crystal & space group & system & method & remark & result \\
\hline
Hf2VC3 & Immm, #71 & - & optB88-vdW & - & N(E) within ~0.4 eV of EF 0.345 states/eV per atom \\
IrRhAl4 & I4/mmm, #139 & neutral missing Rh atom (v_Rh), cell size N_atoms = 24 & LDA & - & N(E) within ~0.4 eV of EF 0.400 states/eV per atom \\
Ge3Si2C & P3m1, #156 & Al substituting for Ge (Al_Ge) (site 2 of 3), 16.7% Al substitution & GGA-PBE & - & N(E) within ~0.4 eV of EF 0.151 states/eV per atom \\
Co3NiSi8 & Pmmm & neutral Si vacancy (next to 4 Co), 24-atom cell & GGA-PBE & - & N(E) within ~0.4 eV of EF 0.353 states/eV per atom \\
ZrReSi & P31m, #157 & - & LDA & - & N(E) within ~0.4 eV of EF 0.276 states/eV per atom \\
TaNb2N3 & P-6m2, #187 & W substituting for Ta (W_Ta), site fraction 1/4 & GGA-PBE & - & N(E) within ~0.4 eV of EF 0.096 states/eV per atom \\
MoB2 & P63/mmc, #194 & C substituting for B (C_B) (site 2 of 3), 12.5% C substitution & GGA-PBEsol & - & N(E) within ~0.4 eV of EF 0.416 states/eV per atom \\
VWN2 & P-6m2, #187 & O substituting for N (O_N), 25% O substitution & GGA-PBE & - & N(E) within ~0.4 eV of EF 0.389 states/eV per atom \\
TaMoSe3Te & P3m1, #156 & Sb substituting for Se (Sb_Se) (site 2 of 3), 8.33% Sb substitution & rev-vdW-DF2 & - & N(E) within ~0.4 eV of EF 0.451 states/eV per atom \\
Nb2CN & Pmm2, #25 & neutral missing N atom (v_N), cell size N_atoms = 32 & r²SCAN & - & N(E) within ~0.4 eV of EF 0.488 states/eV per atom \\
GeSi2C2Sn & P3m1 & neutral Ge-on-Si antisite (next to 4 C), 24-atom cell & GGA-PBEsol & - & N(E) within ~0.4 eV of EF 0.118 states/eV per atom \\
Mg3ZnN & R-3m, #166 & neutral N antisite on the Zn site (N_Zn), cell size N_atoms = 40 & GGA-PBE & doubtful & N(E) within ~0.4 eV of EF 0.308 states/eV per atom \\
AgGaSn2O6 & R3, #146 & neutral interstitial Sn (Sn_i), cell size N_atoms = 40 & r²SCAN & doubtful: the average over energy may be far from the value at the Fermi level itself, and can even change the other way & N(E) within ~0.4 eV of EF 0.015 states/eV per atom \\
ZrTiN2 & R-3m, #166 & B substituting for N (B_N) (next to 3 Ti and 3 Zr), site fraction 1/16 & r²SCAN & - & N(E) within ~0.4 eV of EF 0.348 states/eV per atom \\
LaNi2B2C & I4/mmm, #139 & neutral missing B atom (v_B), cell size N_atoms = 30 & GGA-PBEsol & - & N(E) within ~0.4 eV of EF 0.348 states/eV per atom \\
HfTi5N6 & C2/m & neutral H interstitial, 24-atom cell & GGA-PBEsol & - & N(E) within ~0.4 eV of EF 0.381 states/eV per atom \\
MnPtPd2Ni4 & P4mm, #99 & - & r²SCAN & - & N(E) within ~0.4 eV of EF 0.929 states/eV per atom; spin polarisation near the Fermi level -58.09 %; largest atomic spin magnetic moment 3.799 μ_B \\
cubic K2CrF6 & Fm-3m & - & GGA-PBE & doubtful & N(E) within ~0.4 eV of EF 0.423 states/eV per atom; spin polarisation near the Fermi level 100 % \\
HfTi2VO8 & Cmmm, #65 & neutral missing O atom (Va_O) (next to 2 Ti and 1 V), cell size N_atoms = 24 & LDA & doubtful & N(E) within ~0.4 eV of EF 0.399 states/eV per atom; spin polarisation near the Fermi level 62.78 %; largest atomic spin magnetic moment 1.458 μ_B \\
CoNiSi2 & Pmm2, #25 & neutral Ni antisite on the Co site (Ni_Co), cell size N_atoms = 32 & MS2 & - & N(E) within ~0.4 eV of EF 0.241 states/eV per atom; spin polarisation near the Fermi level -21.13 %; total magnetic moment per cell 2.988 μ_B; largest atomic spin magnetic moment 0.589 μ_B \\
Ag4In7Bi & Amm2, #38 & Cd substituting for In (Cd_In) (site 2 of 5), 14.3% Cd substitution & GGA-PBEsol & doubtful & N(E) within ~0.4 eV of EF 0.358 states/eV per atom \\
TiPtS2Se2 & P-3m1, #164 & Sc substituting for Ti (Sc_Ti), site fraction 1/4 & rev-vdW-DF2 & - & N(E) within ~0.4 eV of EF 0.250 states/eV per atom \\
TaMoS2Se2 & P3m1 & As substituting for S (next to 3 Ta), 1 in 8 & PBE+D3(BJ) & - & N(E) within ~0.4 eV of EF 0.374 states/eV per atom \\
R8 Ge & R-3, #148 & B on a lattice site (B_Ge) (site 2 of 2), site fraction 1/32 & GGA-PBEsol & - & N(E) within ~0.4 eV of EF 0.141 states/eV per atom \\